Simulation summary

We ran DFT-HSE06 on CrLiNaO₄ [I4̄, #82] and found that its unit-cell parameter a is 5.161 Å, its unit-cell edge length c is 7.901 Å, its mass density is 2.302 g/cc and its average nearest-neighbour interatomic distance is 1.783 Å.
When AuF₅Mg [P1̄, #2] is calculated with DFT-r2SCAN, the Debye temperature from elastic constants is 286.3 K.
We ran DFT-PBEsol on CsLaSe₂ [R3̄m, #166] and found that its lowest ω_opt(Γ) (< 0 if imaginary) is 53.02 cm⁻¹.
We ran PET-OMat-S (machine-learned potential) on Ti₂V₆Zr [C2/m, #12] (on the lattice of ZrTi2Nb6) and found that its bulk modulus B is 39 GPa.
We ran DFT-r2SCAN on Pt₃Ti [Pmmn, #59] and found that its reflectance at 589 nm is 56.61 %, its k (589 nm) is 3.211 and its k (193 nm) is 2.073.
We ran CHGNet 0.3.0 (machine-learned potential) on nickeline (nickel monoarsenide) (+0.75% biaxial strain in the (0001) plane) (remark: without LO-TO splitting) and found that its top zone-centre optical mode is 199 cm⁻¹.
When F₆Na₂Th [Immm, #71] is calculated with DFT-PBEsol, the mass density is 5.011 g/cc, the average nearest-neighbour interatomic distance is 2.314 Å, the unit-cell parameter a is 4.046 Å, the b-axis lattice constant is 5.557 Å, the unit-cell edge length c is 11.55 Å and the mean distance d_avg of the 8 nearest atoms from the Th site is 2.323 Å.
When Be₃HgS₄ [P4̄3m, #215] is calculated with PBE0, the average volume per atom is 16.9 Å^3/atom.
When chalcopyrite copper aluminium disulphide (+1% biaxial strain in the (110) plane) is calculated with DFT-r2SCAN, the median energy of optical excitations is 6.815 eV, the strain energy is 1.733 meV per atom and the avg. in-plane stress (+ = tension) is 1.602 GPa.
We ran mBEEF on Au₆Fe₂Li [C2/m, #12] (on the lattice of Fe2Au6Cu) and found that its theoretical electronic band gap is 0.00 eV.
When Al₂SnTe [I4̄2d, #122] (on the lattice of Al2SnSe) is calculated with DFT-r2SCAN, the bulk modulus B is 77 GPa.
We ran MACE-MPA-0 (machine-learned potential) on As₂BaO₈Ti [P3̄, #147] and found that its average volume per atom is 15.3 Å^3/atom.
We ran PBEsol+DMFT on CoNi₅Pd₂ [Cmmm, #65] and found that its largest screened d-shell local moment in the paramagnetic phase is 1.668 μB and its largest instantaneous d-shell magnetic moment is 1.898 μB.
When Hf₄LaO₁₄Y₃ [R3̄m, #166] (-1.5% biaxial strain in the (0001) plane, other dimensions held) is calculated with TPSSh, the theoretical direct gap Eg,dir is 4.575 eV.
When In₂TeO₆ (indium tellurate) [Cmce, #64] is calculated with MACE-MPA-0+D3(BJ) (machine-learned potential), the average volume per atom is 12.3 Å^3/atom.
We ran DFT-PBEsol on Ga₂Ni [P4/mmm, #123] and found that its theoretical electronic band gap is 0.00 eV.